Computed values

1. W at the Σ3 (112)[1-10] symmetric tilt grain boundary in fcc Ir, most stable site, one solute atom per 0.72 nm²: r²SCAN shortest W-Ir distance from the solute 2.65 Å, Bader charge of the W solute 1.35 e, Voronoi volume of the W solute 14.0 Å³